Simulation summary

Q: What does HSE06 give for a Rb-site vacancy (VRb) in monoclinic Rb$_{2}$OHBr (space group P2$_{1}$/m) (atomic position 2e: 0.21, 0.25, 0.38) (remark: further charges may be stable)?
A: The trap level E$_{t}$ − E$_{v}$ (0/-) is 0.88 eV and the trap depth E$_{c}$ − E$_{t}$ (0/-) is 4.17 eV.

Task: estimate the HSE06 result for a W-site vacancy (VW) in orthorhombic MoWSe$_{4}$ (space group Cmm2) (remark: further charges may be stable).
Answer: trap level E$_{t}$ − E$_{v}$ (0/-) 0.50 eV, trap depth E$_{c}$ − E$_{t}$ (0/-) 1.00 eV, trap level E$_{t}$ − E$_{v}$ (-/2-) 0.97 eV, trap depth E$_{c}$ − E$_{t}$ (-/2-) 0.53 eV, trap level E$_{t}$ − E$_{v}$ (2-/3-) 1.26 eV and trap depth E$_{c}$ − E$_{t}$ (2-/3-) 0.23 eV

Task: estimate the DD-RSH-CAM result for a S-site vacancy (VS) in orthorhombic SnCdLi$_{2}$S$_{4}$ (space group Pmn2$_{1}$) (Wyckoff position 2a (0, 0.68, 0.63)) (remark: further charges may be stable).
Answer: trap level E$_{t}$ − E$_{v}$ (2+/0) 1.75 eV and trap depth E$_{c}$ − E$_{t}$ (2+/0) 2.15 eV

Task: estimate the DD-RSH-CAM result for Se vacancy in MoSeS (space group P-3m1).
Answer: trap level E$_{t}$ − E$_{v}$ (0/-) 0.67 eV and trap depth E$_{c}$ − E$_{t}$ (0/-) 0.60 eV

Task: estimate the r2SCAN with HSE06 band edges result for B vacancy in Ca3(BO3)2 (space group R-3c).
Answer: trap level E$_{t}$ − E$_{v}$ (-/2-) 3.06 eV, trap depth E$_{c}$ − E$_{t}$ (-/2-) 3.69 eV, trap level E$_{t}$ − E$_{v}$ (2-/3-) 3.14 eV and trap depth E$_{c}$ − E$_{t}$ (2-/3-) 3.61 eV

Q: What does DD-RSH-CAM give for a Te-site vacancy (VTe) in monoclinic Sn$_{5}$MgTe$_{6}$ (space group C2/m) (Wyckoff position 8j (0.24, 0.16, 0.24)) (remark: further charges may be stable)?
A: The trap level E$_{t}$ − E$_{v}$ (2+/0) is 0.07 eV and the trap depth E$_{c}$ − E$_{t}$ (2+/0) is 0.13 eV.

Q: What does HSE06 give for P replacing N (PN) in beta-strontium imide (remark: further charges may be stable)?
A: The trap level E$_{t}$ − E$_{v}$ (4+/2+) is 0.92 eV, the trap depth E$_{c}$ − E$_{t}$ (4+/2+) is 2.25 eV, the trap level E$_{t}$ − E$_{v}$ (2+/0) is 0.95 eV, the trap depth E$_{c}$ − E$_{t}$ (2+/0) is 2.22 eV, the trap level E$_{t}$ − E$_{v}$ (0/2-) is 2.85 eV and the trap depth E$_{c}$ − E$_{t}$ (0/2-) is 0.33 eV.

Task: estimate the HSE06 result for a S self-interstitial (S$_{i}$) in tetragonal Ga$_{2}$TeS$_{2}$ (space group I4$_{1}$md).
Answer: trap level E$_{t}$ − E$_{v}$ (2+/+) 0.06 eV, trap depth E$_{c}$ − E$_{t}$ (2+/+) 2.95 eV, trap level E$_{t}$ − E$_{v}$ (+/0) 0.36 eV, trap depth E$_{c}$ − E$_{t}$ (+/0) 2.66 eV, trap level E$_{t}$ − E$_{v}$ (0/2-) 2.57 eV and trap depth E$_{c}$ − E$_{t}$ (0/2-) 0.44 eV

Task: estimate the HSE06 result for a complex of Cl replacing Se and a W-site vacancy (ClSe–VW) in 2H-tungsten(IV) selenide (remark: at or just beyond a band edge in HSE06).
Answer: trap level E$_{t}$ − E$_{v}$ (+/0) 0.00 eV and trap depth E$_{c}$ − E$_{t}$ (+/0) 1.44 eV

Q: What does HSE06 give for N replacing S (NS) in orthorhombic ZnAgPS$_{4}$ (space group Pna2$_{1}$) (Wyckoff position 4a (0.11, 0.75, 0.33)) (remark: further charges may be stable)?
A: The trap level E$_{t}$ − E$_{v}$ (+/0) is 0.14 eV, the trap depth E$_{c}$ − E$_{t}$ (+/0) is 3.26 eV, the trap level E$_{t}$ − E$_{v}$ (0/-) is 0.68 eV and the trap depth E$_{c}$ − E$_{t}$ (0/-) is 2.71 eV.

Q: What does HSE06 give for Li vacancy in Li3SbO4 (space group P2/c) (site 2f at 0.5 0.89 0.25) (remark: further charges may be stable)?
A: The trap level E$_{t}$ − E$_{v}$ (0/-) is 1.00 eV and the trap depth E$_{c}$ − E$_{t}$ (0/-) is 4.15 eV.

Task: estimate the HSE06 result for Li replacing Sr (LiSr) in monoclinic GaSr$_{2}$SiP (space group P2$_{1}$/m) (atomic position 2e: 0.18, 0.25, 0.4).
Answer: trap level E$_{t}$ − E$_{v}$ (0/-) 0.00 eV and trap depth E$_{c}$ − E$_{t}$ (0/-) 0.44 eV